r²SCAN with spin–orbit coupling predicts that conduction electrons in Ca2Mg5Si8O22F2 (C2/m) has a Seebeck coefficient α for a doping density of 1e+18/cm³ at 300 K of -399 μV/K, a Seebeck coefficient α for a doping density of 1e+19/cm³ at 300 K of -208 μV/K and a Seebeck coefficient α for a doping density of 1e+20/cm³ at 300 K of -64 μV/K.

HSE06 with spin–orbit coupling predicts that p-type carriers in La2O2(CO3) (lanthanum dioxide carbonate) (Ama2) has a Seebeck coefficient α for a doping density of 1e+18/cm³ at 300 K of 670 μV/K, a Seebeck coefficient α for a doping density of 1e+19/cm³ at 300 K of 472 μV/K, a Seebeck coefficient α for a doping density of 1e+20/cm³ at 300 K of 275 μV/K and a Seebeck coefficient α for a doping density of 1e+21/cm³ at 300 K of 94 μV/K.

HSE06 predicts that electrons in ErSeI (Pmmn) has a Seebeck coefficient α for a doping density of 1e+18/cm³ at 300 K of -565 μV/K, a Seebeck coefficient α for a doping density of 1e+19/cm³ at 300 K of -372 μV/K, a Seebeck coefficient α for a doping density of 1e+20/cm³ at 300 K of -206 μV/K and a Seebeck coefficient α for a doping density of 1e+21/cm³ at 300 K of -82 μV/K.

r²SCAN with spin–orbit coupling predicts that conduction electrons in Na3BS3 (sodium orthothioborate) (C2/c) has a Seebeck coefficient α for a doping density of 1e+18/cm³ at 300 K of -642 μV/K, a Seebeck coefficient α for a doping density of 1e+19/cm³ at 300 K of -444 μV/K, a Seebeck coefficient α for a doping density of 1e+20/cm³ at 300 K of -255 μV/K and a Seebeck coefficient α for a doping density of 1e+21/cm³ at 300 K of -105 μV/K.

r²SCAN with spin–orbit coupling gives p-type carriers in LaPdSbO6 (P312) a Seebeck coefficient α for a doping density of 1e+18/cm³ at 300 K of 757 μV/K, a Seebeck coefficient α for a doping density of 1e+19/cm³ at 300 K of 559 μV/K, a Seebeck coefficient α for a doping density of 1e+20/cm³ at 300 K of 363 μV/K and a Seebeck coefficient α for a doping density of 1e+21/cm³ at 300 K of 179 μV/K.

HSE06 gives p-type carriers in ErZnAsO (P4/nmm) a Seebeck coefficient α for a doping density of 1e+18/cm³ at 300 K of 607 μV/K, a Seebeck coefficient α for a doping density of 1e+19/cm³ at 300 K of 409 μV/K, a Seebeck coefficient α for a doping density of 1e+20/cm³ at 300 K of 216 μV/K and a Seebeck coefficient α for a doping density of 1e+21/cm³ at 300 K of 64 μV/K.

r²SCAN with spin–orbit coupling gives conduction electrons in K3NO4 (potassium orthonitrate) (Pnma) a Seebeck coefficient α for a doping density of 1e+18/cm³ at 300 K of -422 μV/K, a Seebeck coefficient α for a doping density of 1e+19/cm³ at 300 K of -230 μV/K and a Seebeck coefficient α for a doping density of 1e+20/cm³ at 300 K of -78 μV/K.

HSE06 with spin–orbit coupling gives p-type carriers in Mg3Si9B36C (R3m) a Seebeck coefficient α for a doping density of 1e+18/cm³ at 300 K of 594 μV/K, a Seebeck coefficient α for a doping density of 1e+19/cm³ at 300 K of 396 μV/K, a Seebeck coefficient α for a doping density of 1e+20/cm³ at 300 K of 203 μV/K and a Seebeck coefficient α for a doping density of 1e+21/cm³ at 300 K of 46 μV/K.

HSE06 with spin–orbit coupling gives p-type carriers in Mg6Bi2PN (Fm-3m) a Seebeck coefficient α for a doping density of 1e+18/cm³ at 300 K of 374 μV/K, a Seebeck coefficient α for a doping density of 1e+19/cm³ at 300 K of 189 μV/K, a Seebeck coefficient α for a doping density of 1e+20/cm³ at 300 K of 62 μV/K and a Seebeck coefficient α for a doping density of 1e+21/cm³ at 300 K of 38 μV/K.

r²SCAN with spin–orbit coupling predicts that conduction electrons in orthorhombic copper germanium selenide (remark: The undoped crystal's own electrons and holes change the coefficient by 10 μV/K or more up to 10²⁰ per cm³ at 300 K, up to 10²⁰ at 600 K and up to 10²¹ at 900 K, and the second set's often at heavier doping and lower temperature too. Those values, of which some even have their sign reversed, hang on the overlap, and on giving electrons and holes the same relaxation time. r2SCAN can close a real gap) has a Seebeck coefficient α for a doping density of 1e+18/cm³ at 300 K of 3 μV/K, a Seebeck coefficient α for a doping density of 1e+19/cm³ at 300 K of 2 μV/K, a Seebeck coefficient α for a doping density of 1e+20/cm³ at 300 K of -3 μV/K and a Seebeck coefficient α for a doping density of 1e+21/cm³ at 300 K of -25 μV/K.

HSE06 with spin–orbit coupling predicts that holes in Pb3O4 (P42/mbc) has a Seebeck coefficient α for a doping density of 1e+18/cm³ at 300 K of 642 μV/K, a Seebeck coefficient α for a doping density of 1e+19/cm³ at 300 K of 444 μV/K, a Seebeck coefficient α for a doping density of 1e+20/cm³ at 300 K of 253 μV/K and a Seebeck coefficient α for a doping density of 1e+21/cm³ at 300 K of 90 μV/K.

r²SCAN with spin–orbit coupling gives conduction electrons in BaIn2O4 (P21/c) a Seebeck coefficient α for a doping density of 1e+18/cm³ at 300 K of -334 μV/K, a Seebeck coefficient α for a doping density of 1e+19/cm³ at 300 K of -152 μV/K and a Seebeck coefficient α for a doping density of 1e+20/cm³ at 300 K of -42 μV/K.